Simulation summary

Q: What does PBEsol give for Co$_2$NiSi$_3$ (P4/mmm)?
A: The density is 6.840 g/cm^3, the avg. NN distance r$_{NN}$ is 2.387 Å, the cell length a is 2.783 Å, the c is 8.176 Å and the average Ni-site bond length (14 nearest neighbors) is 2.568 Å.